DFT results

compound; space group; system; theory; result
tetragonal MgRh4Ir4; I4/mmm, no. 139; wavelength: 633, thickness: 10; GGA-PBEsol; "yellowness b* 1; chroma C* 1; share of sunlight that a flat surface absorbs 24 %; transmittance of daylight through a film 10 nm thick 12 %; width of the hyperbolic range of photon energy 0.00 eV; contrast of the reflectance between polarisations at 633 nm 3 points"
tetragonal CaTl2In; P4/mmm, no. 123; wavelength: 633, thickness: 10; GGA-PBEsol; "yellowness b* 5; chroma C* 5; share of sunlight that a flat surface absorbs 16 %; transmittance of daylight through a film 10 nm thick 31 %; width of the hyperbolic range of photon energy 0.00 eV; contrast of the reflectance between polarisations at 633 nm 1 points"
orthorhombic SrCu; Cmcm, no. 63; wavelength: 555, thickness: 10; GGA-PBEsol; "yellowness b* 16; chroma C* 16; share of sunlight that a flat surface absorbs 38 %; transmittance of daylight through a film 10 nm thick 46 %; width of the hyperbolic range of photon energy 0.00 eV; contrast of the reflectance between polarisations at 555 nm 21 points"
trigonal Na20Sr6P3; P-3, no. 147; wavelength: 633, thickness: 10; GGA-PBEsol; "yellowness b* 9; chroma C* 11; share of sunlight that a flat surface absorbs 26 %; transmittance of daylight through a film 10 nm thick 76 %; width of the hyperbolic range of photon energy 0.15 eV; contrast of the reflectance between polarisations at 633 nm 18 points"
cubic Y2RhHg; Fm-3m, no. 225; wavelength: 633, thickness: 10; GGA-PBEsol; "yellowness b* -1; chroma C* 3; share of sunlight that a flat surface absorbs 42 %; transmittance of daylight through a film 10 nm thick 37 %; width of the hyperbolic range of photon energy 0.00 eV; contrast of the reflectance between polarisations at 633 nm 0 points"
trigonal Na3C; P-3, no. 147; wavelength: 633, thickness: 10; r²SCAN+rVV10; "yellowness b* 1; chroma C* 1; share of sunlight that a flat surface absorbs 7 %; transmittance of daylight through a film 10 nm thick 81 %; width of the hyperbolic range of photon energy 0.13 eV; contrast of the reflectance between polarisations at 633 nm 4 points"
orthorhombic YNiSi3; Cmmm, no. 65; wavelength: 200, thickness: 10; r²SCAN; "yellowness b* 0.00; chroma C* 0.00; share of sunlight that a flat surface absorbs 47 %; transmittance of daylight through a film 10 nm thick 22 %; width of the hyperbolic range of photon energy 0.00 eV; contrast of the reflectance between polarisations at 200 nm 9 points"
tetragonal BaMg2Hg2; I4/mmm, no. 139; wavelength: 555, thickness: 10; GGA-PBEsol; "yellowness b* 5; chroma C* 5; share of sunlight that a flat surface absorbs 30 %; transmittance of daylight through a film 10 nm thick 34 %; width of the hyperbolic range of photon energy 0.00 eV; contrast of the reflectance between polarisations at 555 nm 16 points"
trigonal TiMoRe; P-3m1, no. 164; wavelength: 633, thickness: 10; GGA-PBEsol; "yellowness b* 5; chroma C* 5; share of sunlight that a flat surface absorbs 34 %; transmittance of daylight through a film 10 nm thick 14 %; width of the hyperbolic range of photon energy 0.00 eV; contrast of the reflectance between polarisations at 633 nm 2 points"
rhombohedral Li2Cd2In; R3m, no. 160; wavelength: 300, thickness: 10; GGA-PBEsol; "yellowness b* -1; chroma C* 4; share of sunlight that a flat surface absorbs 29 %; transmittance of daylight through a film 10 nm thick 19 %; width of the hyperbolic range of photon energy 0.00 eV; contrast of the reflectance between polarisations at 300 nm 3 points"
rhombohedral Sr3Au2; R-3, no. 148; wavelength: 633, thickness: 10; GGA-PBEsol; "yellowness b* 9; chroma C* 9; share of sunlight that a flat surface absorbs 36 %; transmittance of daylight through a film 10 nm thick 48 %; width of the hyperbolic range of photon energy 0.00 eV; contrast of the reflectance between polarisations at 633 nm 4 points"
tetragonal SrZnSb2; P4/nmm, no. 129; wavelength: 555, thickness: 10; GGA-PBEsol; "yellowness b* -13; chroma C* 13; share of sunlight that a flat surface absorbs 49 %; transmittance of daylight through a film 10 nm thick 30 %; width of the hyperbolic range of photon energy 1.06 eV; contrast of the reflectance between polarisations at 555 nm 5 points"
tetragonal CsPt2Bi2; I4/mmm, no. 139; wavelength: 1550, thickness: 10; GGA-PBE; "yellowness b* 10; chroma C* 10; share of sunlight that a flat surface absorbs 56 %; transmittance of daylight through a film 10 nm thick 35 %; width of the hyperbolic range of photon energy 0.29 eV; contrast of the reflectance between polarisations at 1550 nm 72 points"
tetragonal BaNiBeP2; I-4m2, no. 119; wavelength: 800, thickness: 10; GGA-PBEsol; "yellowness b* 2; chroma C* 3; share of sunlight that a flat surface absorbs 53 %; transmittance of daylight through a film 10 nm thick 51 %; width of the hyperbolic range of photon energy 0.00 eV; contrast of the reflectance between polarisations at 800 nm 5 points"
tetragonal Rh5CdZnIn37; P4, no. 75; wavelength: 633, thickness: 10; r²SCAN; "yellowness b* 1; chroma C* 1; share of sunlight that a flat surface absorbs 26 %; transmittance of daylight through a film 10 nm thick 16 %; width of the hyperbolic range of photon energy 0.00 eV; contrast of the reflectance between polarisations at 633 nm 4 points"
LiCu3S8; R-3; wavelength: 633, thickness: 10; GGA-PBEsol; "yellowness b* -24; chroma C* 24; share of sunlight that a flat surface absorbs 56 %; transmittance of daylight through a film 10 nm thick 77 %; width of the hyperbolic range of photon energy 0.00 eV; contrast of the reflectance between polarisations at 633 nm 9 points"